Si dangling bond (backed by two O and one Si) with added F near the interface of SiO2 on Si(001) (model 2), distance from interface 1 into the amorphous SiO$_2$: 0.9 Å by r2SCAN (remark: one site in one model; the defect moves or rebonds away from this site; the site was built around H, so may be tight; a lower structure may be missing; not checked against measurements) => BE w.r.t. interstitial F at 7.2 Å into Si (BE > 0 if bound, E$_F$ = E$_{VBM}$ of Si) 1.98 eV, binding energy E$_b$ vs. F_i located 7.2 Å into the Si (E$_F$ at mid-gap of Si, positive = bound) 2.73 eV, E$_b$ (relative to F_i at 7.2 Å depth in Si, E$_F$ = E$_C$ of Si, positive if bound) 3.00 eV